vacuum-separated ZrO2 (101) slab containing 8 cation planes and constructed from the non-centrosymmetric orthorhombic structure (space group Pca2_1), polar axis c, with 1 × (O²⁻ added on the positive face and O²⁻ taken off on the negative face) per 37 Å² cell
functional: r²SCAN on r²SCAN+rVV10 geometries
remark: not checked against measurements
energy of the crystal that it was cut from relative to the bulk monoclinic (P21/c) phase: 50.0 meV per cation
vacuum level at the polarization's positive face minus that at its negative face: 1.22 eV

T-phase (P42/nmc) HfO2 (101) film with 5 layers of metal ions and vacuum on both sides, orientation given for a 3.6 × 3.6 × 5.2 Å bulk cell, each surface carrying 3 adsorbed H2O per 45 Å²
functional: one-shot HSE06 on r²SCAN+rVV10 orbitals and geometries
remark: not checked against measurements
energy of the crystal that it was cut from relative to the bulk monoclinic (P21/c) phase: 155.5 meV per cation

T-phase (P42/nmc) Hf0.5Zr0.5O2 (100) film with 8 layers of metal ions and vacuum on both sides, indexed with a = 3.6 Å, b = 3.6 Å, c = 5.2 Å, alternating Hf/Zr layers, coverage of 1 H2O per 37 Å² surface cell on each side
functional: PBEsol on r²SCAN+rVV10 geometries
remark: not checked against measurements
energy of the crystal that it was cut from relative to the bulk monoclinic (P21/c) phase: 106.7 meV per cation